| Crystal | Symmetry | Method | Result |
|---|---|---|---|
| KAlTe2 | C2/c, no. 15 | r2SCAN+rVV10 | mean Bader charge (K) 0.82 e; mean Bader charge (Al) 2.02 e; mean Bader charge (Te) -1.42 e |
| CoPd3Cu2 | P4/mmm, no. 123 | DFT-r2SCAN | quadrupole coupling size (Cu) 4.76 MHz; highest NQR line (Cu) 2.38 MHz |
| In2Rh2O7 | Fd-3m, no. 227 | DFT-r2SCAN | reflectance (450 nm) 25 %; reflectance (550 nm) 22 %; reflectance (633 nm) 20 %; reflectance (650 nm) 20 % |
| SrAgAu2In | I-4m2 | DFT-r2SCAN | states at Fermi level with spin-orbit coupling 0.32 per eV per atom |
| Hf3Ni2Pt2As4 | Pm, no. 6 | DFT-HSE06 | calculated band gap with spin-orbit coupling 0.00 eV |
| Ba2CuO2F2 | I4/mmm | DFT-r2SCAN | calculated band gap 0.46 eV |
| PbPuCl6 | R-3, no. 148 | r2SCAN+rVV10 | electron density of states mass 15 m_e; effective density of conduction states at 300 K 1.5e+21 per cm³; distance to the next conduction band of its spin 0.31 eV; distance to the conduction bottom of the other spin 1.06 eV; hole mass 1.6 m_e; hole density of states mass 0.94 m_e |
| Ru3B | Cmcm, no. 63 | DFT-r2SCAN | unscreened plasma energy of free electrons 5.11 eV; least unscreened plasma energy over polarisations 3.85 eV; plasmonic quality −ε1/ε2 at 633 nm 0.35; sunlight absorbed by an opaque piece 30 %; daylight through a 10 nm film 13 %; width of hyperbolic range 0.00 eV |
| Ba2Mg7F18 | P-1, no. 2 | r2SCAN + spin-orbit coupling | valence spin splitting 0.00 meV; valence spin splitting coefficient α 0.00 eV Å; conduction spin splitting 0.00 meV; conduction spin splitting coefficient α 0.00 eV Å |
| C20H20Br4I2N4 | P-1 | r2SCAN+rVV10 | elastic constant (C45) 2.4 GPa; elastic constant (C46) 3.0 GPa; elastic constant (C56) -2.5 GPa |
| La3WO6(BO3) | P6_3, no. 173 | DFT-r2SCAN | mean Bader basin volume (La) 18.0 Å³; mean Bader basin volume (W) 9.2 Å³; mean Bader basin volume (B) 1.5 Å³; mean Bader basin volume (O) 13.9 Å³ |
| V6MnCo | P4/mmm, no. 123 | DFT-r2SCAN | net magnetic moment 0.17 μB per atom |
| CrPd14Sn | P4/mmm, no. 123 | DFT-r2SCAN | electrons per atom (filled shells, Cr 3d) 4.8; band centre from the Fermi level (filled shells, Cr 3d) -1.79 eV; electrons per atom (filled shells, Pd 4d) 9.3; band centre from the Fermi level (filled shells, Pd 4d) -2.58 eV; electrons per atom (filled shells, Sn 5s) 1.3; band centre from the Fermi level (filled shells, Sn 5s) -8.35 eV |
| NaC3O3N3H3Cl | P63/mmc | DFT-r2SCAN | electron mass (in the ab plane) 2.3 m_e; electron mass (along c) 4.3 m_e |
| ordered CuIn0.5Ga0.5Se2 | I-42m, no. 121 | DFT-r2SCAN | electron mass (in the ab plane) 0.048 m_e; electron mass (along c) 0.056 m_e |
| Y10Sn3Sb3 | P-62m, no. 189 | DFT-r2SCAN | resistivity times mean free path along worst axis 35.5 ×10⁻¹⁶ Ω m² |